| crystal | case | functional | remark | quadrupole coupling C_Q of ¹⁷O [MHz] |
|---|---|---|---|---|
| InGaZnO4 in a low-density amorphous state at 4.75 g/cm³ | O atom (bonded to 2 In and 1 Ga at 1.83 to 2.25 Å), quenched, defect-free, sample ID 5 | r²SCAN with semicore states | such values missed their lab check; a learned potential made the glass | -3.63 |